Calculated properties

formula & space group & case & functional & remark & result \\
\hline
inverse Heusler Mn2CoGe & F-43m & - & r2SCAN & doubtful: the average over energy may be far from the value at the Fermi level itself, and can even change the other way & density of states within about 0.4 eV of the Fermi level 0.602 states/eV per atom; spin polarisation near the Fermi level -38.38 % \\
BaZrIr & P4/nmm & neutral Zr interstitial, periodic cell with 24 atoms & HSE06 & - & density of states within about 0.4 eV of the Fermi level 0.689 states/eV per atom \\
Zr$_2$Pt$_3$PdSi$_4$ & P$\bar{4}$m2 & neutral Si interstitial, periodic cell with 40 atoms & vdW-DF3-opt2 & - & density of states within about 0.4 eV of the Fermi level 0.440 states/eV per atom \\
Zr$_6$BI$_{12}$ & R$\bar{3}$ & neutral missing Zr atom, periodic cell with 38 atoms & PBEsol & - & density of states within about 0.4 eV of the Fermi level 0.202 states/eV per atom \\
CoPt$_3$ & Pm$\bar{3}$m & Ti substitutional on Co, with 25% titanium & r2SCAN & - & density of states within about 0.4 eV of the Fermi level 0.755 states/eV per atom; spin polarisation near the Fermi level -12.49 %; net spin moment of the cell 9.091 μB; largest spin moment on one atom 2.295 μB \\
Y$_5$Ru$_2$Au & Fmmm & - & AM05 & - & density of states within about 0.4 eV of the Fermi level 0.814 states/eV per atom \\
Zr$_2$Ti$_3$CrN$_6$ & P$\bar{1}$ & Sc substitutional on Zr, substituted fraction x = 1/4 & r2SCAN & - & density of states within about 0.4 eV of the Fermi level 0.364 states/eV per atom; spin polarisation near the Fermi level -13.15 %; net spin moment of the cell 3.798 μB; largest spin moment on one atom 2.322 μB \\
Ta4Al3 & P6/mmm & neutral Ta-on-Al antisite, 28-atom cell & r2SCAN & - & density of states within about 0.4 eV of the Fermi level 0.644 states/eV per atom \\
Au$_3$In & Pm$\bar{3}$m & - & r2SCAN & doubtful & density of states within about 0.4 eV of the Fermi level 0.330 states/eV per atom \\
Au$_2$Ag & Cmcm & - & HSE12 & - & density of states within about 0.4 eV of the Fermi level 0.215 states/eV per atom \\
Ta$_2$W$_3$TiC$_6$ & P4mm & Si substitutional on C (next to 4 Ta and 2 W), substituted fraction x = 1/24 & BEEF-vdW & - & density of states within about 0.4 eV of the Fermi level 0.389 states/eV per atom \\
CuSnSb & P3m1 & neutral missing Sn atom, periodic cell with 27 atoms & PBEsol & - & density of states within about 0.4 eV of the Fermi level 0.439 states/eV per atom \\
Ga$_3$B$_5$N$_4$As$_4$ & Cm & neutral As antisite on the Ga site (next to 2 N), periodic cell with 32 atoms & PBEsol & - & density of states within about 0.4 eV of the Fermi level 0.116 states/eV per atom \\
V$_5$Ru$_6$Si & Cmmm & - & r2SCAN & - & density of states within about 0.4 eV of the Fermi level 1.008 states/eV per atom \\
YNi3AuB & P-31m & - & PBEsol & - & density of states within about 0.4 eV of the Fermi level 0.452 states/eV per atom \\
Nb$_2$RuCo$_3$ & P6$_3$/mmc & Pd substitutional on Ru, substituted fraction x = 1/6 & PBEsol & - & density of states within about 0.4 eV of the Fermi level 1.318 states/eV per atom; spin polarisation near the Fermi level -2.53 %; net spin moment of the cell 4.066 μB; largest spin moment on one atom 0.229 μB \\
ordered PtSe$_{1.75}$Te$_{0.25}$ & P3m1 & As substitutional on Se (site 1 of 7), substituted fraction x = 1/21 & r2SCAN+D3(BJ) & - & density of states within about 0.4 eV of the Fermi level 0.232 states/eV per atom \\
A15 Mo$_3$Sn & - & - & HSE06 & - & density of states within about 0.4 eV of the Fermi level 0.454 states/eV per atom \\
Y$_5$InSe$_4$ & I4/m & neutral Y interstitial, periodic cell with 30 atoms & PBEsol & - & density of states within about 0.4 eV of the Fermi level 0.432 states/eV per atom \\
Ti$_2$CoNi$_2$Si$_4$ & P$\bar{3}$m1 & neutral Si antisite on the Ni site, periodic cell with 36 atoms & r2SCAN-L & - & density of states within about 0.4 eV of the Fermi level 0.351 states/eV per atom \\
La3Pt2NiIn3 & P31m & - & r2SCAN & - & density of states within about 0.4 eV of the Fermi level 0.644 states/eV per atom \\
V$_4$CrFe$_3$ & P4/mmm & - & mBEEF & doubtful & density of states within about 0.4 eV of the Fermi level 0.811 states/eV per atom; spin polarisation near the Fermi level 15.87 %; largest spin moment on one atom 1.802 μB \\
LaZn2In & Pmma & Cd substituting for In, 1 in 8 & r2SCAN+SOC & - & density of states within about 0.4 eV of the Fermi level 0.409 states/eV per atom \\
Ta$_2$Mo$_5$C$_3$N$_4$ & P$\bar{6}$m2 & B substitutional on C (next to 3 Mo and 3 Ta), with 16.7% boron & HSE06 & - & density of states within about 0.4 eV of the Fermi level 0.351 states/eV per atom \\
Fe$_2$TlSnO$_6$ & R3 & Ru substitutional on Fe (site 2 of 2), substituted fraction x = 1/8 & mBEEF & doubtful & density of states within about 0.4 eV of the Fermi level 0.371 states/eV per atom; spin polarisation near the Fermi level -6.91 %; net spin moment of the cell 4.467 μB; largest spin moment on one atom 3.971 μB \\
NbPtSi & Pnma & Co substitutional on Pt, with 25% cobalt & PBEsol & - & density of states within about 0.4 eV of the Fermi level 0.569 states/eV per atom \\
YSc$_6$N$_7$ & Immm & C substitutional on N (site 2 of 4), with 7.14% carbon & PBEsol & - & density of states within about 0.4 eV of the Fermi level 0.146 states/eV per atom \\
V$_4$W$_5$ & I4/mmm & Ti substitutional on vanadium, with 25% titanium & LDA & - & density of states within about 0.4 eV of the Fermi level 0.904 states/eV per atom \\
CaMg2Pd9 & P4/mmm & Au substituting for Pd (site 3 of 4), 1 in 18 & r2SCAN & - & density of states within about 0.4 eV of the Fermi level 0.744 states/eV per atom \\
Ti$_4$V$_2$C$_3$N$_3$ & P3m1 & - & GAM & - & density of states within about 0.4 eV of the Fermi level 0.471 states/eV per atom \\
Nb$_3$Ru$_4$Al & P4/mmm & - & vdW-DF3-opt2 & - & density of states within about 0.4 eV of the Fermi level 0.732 states/eV per atom \\
LaPtCu$_4$ & F$\bar{4}$3m & - & rev-vdW-DF2 & - & density of states within about 0.4 eV of the Fermi level 0.449 states/eV per atom \\